H-covered Si(111) at 7.8 H atoms/nm², starting from the clean (2×2) reconstruction with adatoms and rest atoms, removal of one surface atom as SiH4(g), surface unit cell of 1.53 nm²
functional: RPBE//r²SCAN+rVV10
remark: not checked against measurements; a rebuilt layer, which a real surface needn't reach; an upper bound
E_rem, lowest value among the sites found, any ligands sourced from the surface: 2.92 eV